AlB2AsPSb (Cm) by PET-OMat-S (machine-learned potential) → heat of formation 0.07 eV atom⁻¹
CsNbS₃ (No. 38) by RPA@r2SCAN (remark: doubtful: it includes the strain energy of another functional's geometry) → heat of formation -1.25 eV atom⁻¹
BaAl₂C₂ (No. 164) by r2SCAN+SOC → heat of formation -0.13 eV atom⁻¹
Pb₅SnTe₆ (No. 12) by DFT-LDA (remark: doubtful: it includes the strain energy of another functional's geometry) → heat of formation -0.31 eV atom⁻¹
Cu2AlTlSe4 (I-4) by HSE06 hybrid DFT (remark: doubtful: it includes the strain energy of another functional's geometry) → heat of formation -0.57 eV atom⁻¹
Sr₂ZnCd₃Ga₂Si₂ (No. 5) by DFT (PBEsol) → heat of formation -0.34 eV atom⁻¹
ScPd₂Al₃ (No. 191) by AM05 (remark: doubtful: it includes the strain energy of another functional's geometry) → heat of formation -0.76 eV atom⁻¹
Sr₃Ga₂Se₆ (No. 139) by SevenNet-0 (machine-learned potential) → heat of formation -1.29 eV atom⁻¹
Na₂SnZrSe₃S (No. 6) by AM05 → heat of formation -1.07 eV atom⁻¹
AgCuZnSiSe₄ (No. 82) by DFT-LDA → heat of formation -0.34 eV atom⁻¹
CaAgGa₂Ge (No. 107) by HSE06 hybrid DFT (remark: doubtful: it includes the strain energy of another functional's geometry) → heat of formation -0.35 eV atom⁻¹
HfSi₂C₃ (No. 25) by MS-B86bl → heat of formation -0.06 eV atom⁻¹
AgBiSnS₄ (No. 74) by r2SCAN meta-GGA → heat of formation -0.41 eV atom⁻¹
BaAg₂GaS₄ (No. 121) by WC (remark: doubtful: it includes the strain energy of another functional's geometry) → heat of formation -0.83 eV atom⁻¹
cubic Mn₂FeGa by PET-OMat-S (machine-learned potential) → heat of formation -0.08 eV atom⁻¹
ZnSc₂Zr (No. 123) by HSE06 hybrid DFT (remark: doubtful: it includes the strain energy of another functional's geometry) → heat of formation -0.20 eV atom⁻¹
Ca₄MgCdPd₄ (No. 12) by optB86b-vdW (remark: doubtful: it includes the strain energy of another functional's geometry) → heat of formation -0.67 eV atom⁻¹
LiCuIn₂Te₄ (No. 121) by TM → heat of formation -0.38 eV atom⁻¹
KMg₂GaO₄ (No. 121) by DFT (PBEsol) → heat of formation -2.20 eV atom⁻¹
TaTi₂Mo₉ (No. 71) by r2SCAN meta-GGA → heat of formation -0.12 eV atom⁻¹
WIr₅ (No. 65) by optB86b-vdW → heat of formation -0.22 eV atom⁻¹
BaIn₂Sb (No. 99) by SCAN+rVV10 → heat of formation -0.62 eV atom⁻¹
Ba₂SeS₂ (No. 12) by PET-MAD-S 1.6 (machine-learned potential) → heat of formation -1.94 eV atom⁻¹
InGa₄N₅ (No. 82) by PET-OMAD-S (machine-learned potential) → heat of formation -0.47 eV atom⁻¹